First-principles data

DFT-r2SCAN predicts that Nb2Ti3Sr4O15 [R-3m] has a net spin moment of 0.00 μB per atom.
DFT-r2SCAN predicts that Nb9Bi [P4/mmm] has a K_0 of 164 GPa.
DFT-r2SCAN predicts that NiNbGe [Pnma] (non-spin-polarized) has a crystallographic density D_x of 8.78 g/cm3, a cohesive energy per atom of 5.50 eV/atom and an electronic density of states at the Fermi level N(E_F) of 0.556 per eV per atom.
r²SCAN+rVV10 gives ZrHfCl8 [Cc] a calculated VBM–CBM gap of 3.28 eV.